DFT results

HSE12s run on Ti3MoC3 in Cmcm, (001) surface, 10.7 Å film finished: work function φ = 4.19 eV